Calculated properties

Task: estimate the r²SCAN result for Ga2GeLi2O8Ti (P2221, no. 17).
Answer: net magnetic moment μ 0.00 Bohr magnetons per atom